| Formula | Symmetry | Functional | Calculated least direct gap [eV] | Calculated band gap with spin-orbit coupling [eV] |
|---|---|---|---|---|
| BeS5Zn4 | I-4m2, #119 | HSE06 | 3.76 | 3.74 |